Computed values

Formula  Symmetry  Method  Total magnetic moment per atom [μB/atom]
TaNb6Au  Pm-3, No. 200  r²SCAN  0.00
HgZn2S3  Fdd2  r²SCAN  0.00
Pb8Ti7GeO32  Fmm2, No. 42  HSE06  0.00
chalcopyrite AuInSe2  -  r²SCAN  0.00